Simulation summary

Formula; Case; Functional; Mean lateral stress (at the highest normal stress, tension positive) [GPa]; Shear stress on the boundary plane (at the highest normal stress) [GPa]
interstitial O at the Σ3 (111)[1-10] symmetric tilt grain boundary in bcc W; one O atom per 0.17 nm² of boundary, pulled along its normal at 0 K with the lateral lattice held, 30-site bicrystal 4.5 Å across at its narrowest with boundaries 14 Å apart; r²SCAN; 10.7; 0.0
Σ9 (114)[1-10] symmetric tilt grain boundary in bcc Mo; pulled along its normal at 0 K with the lateral lattice held, 36-site bicrystal 4.5 Å across at its narrowest with boundaries 14 Å apart, 450 eV cutoff; r²SCAN; 14.5; 0.0
substitutional Th at the Σ5(210)[001] symmetric tilt grain boundary in fcc Ir; one Th atom per 0.17 nm² of boundary, pulled along its normal at 0 K with the lateral lattice held, 30-site bicrystal 3.9 Å across at its narrowest with boundaries 13 Å apart; r²SCAN; 10.9; 0.0
substitutional Bi at the Σ5(310)[001] symmetric tilt grain boundary in fcc Cu; one Bi atom per 0.20 nm² of boundary, pulled along its normal at 0 K with the lateral lattice held, 40-site bicrystal 3.6 Å across at its narrowest with boundaries 12 Å apart; r²SCAN; 6.7; 0.0